Simulation summary

InMe3 adsorbed on hydroxylated α-Al2O3(1-102), with 4.1 terminal OH and 4.1 bridging OH per nm², associative (non-dissociative) adsorption at 0.82 nm⁻²
functional: rev-vdW-DF2//r²SCAN+rVV10
remark: not checked against measurements
electronic adsorption energy ΔE_ads, exothermic negative: -1.03 eV

amorphous multicomponent oxide with In, Ga and Zn cations in a mole ratio of 1:1:4, Ga atom (neighbours O at 1.83, 1.84, 1.84 and 1.87 Å; nearest metal Zn at 3.07 Å), quenched structure 5, no defects
functional: r2SCAN
remark: not checked against measurements; a learned potential made the glass
initial-state gallium 1s core-electron binding energy minus its mean value in the film without defects: 0.17 eV